Crystal; System; Method; Remark; Core-level In 3d binding-energy shift (relative to its element's mean in the defect-free film) [eV]
a-InGaZnO4 model prepared by cooling at 270 K/ps; "In atom (with a share of the trapped electrons; neighbours O at 2.11, 2.15, 2.17 and 2.18 Å; nearest metal Ga at 3.03 Å; 1.98 Å from the defect) at an O vacancy (charge 0; the missing O was bonded to 2 In and 1 Ga; nearest metals Ga at 1.7 Å, In at 2.0 Å, In at 2.5 Å, Zn at 2.9 Å and In at 3.0 Å)"; r2SCAN ΔSCF; "not checked against measurements; a learned potential made the glass"; -0.32